DFT results

He trapped at a vacancy in Al (aluminum) (Fm-3m, no. 225) (helium with 12 Al in its first coordination shell) was studied in r2SCAN meta-GGA, where its d_min(He-Al) equals 2.83 angstrom and its off-centre distance of helium from the closest ideal aluminum site (vacated) equals 0.00 angstrom.